Computed values

* Co3NiSi8 (space group I4/mmm, No. 139), neutral vacancy on the Co sublattice (site 2 of 2), 24-atom cell, chemical potentials of the pure elements: LDA formation energy 2.9 eV
* Cd3ZnTeSSe2 (space group Cm, No. 8): MACE-MPA-0+D3(BJ) (machine-learned potential) volume 28 A^3/atom
* MgHg2Zn3S6 (space group Cm, No. 8), Cd substitutional on Zn (site 3 of 3), on 1 of 6 sublattice sites: MACE-MPA-0 (machine-learned potential) ΔE_sub 0.4 eV
* InGaZnO4 (space group R3m, No. 160), (11-20) surface plane, 6.6 Å thick film: PBE+D3(BJ) (remark: doubtful: it includes the strain energy of another functional's geometry) surface formation energy 1.2 J/m^2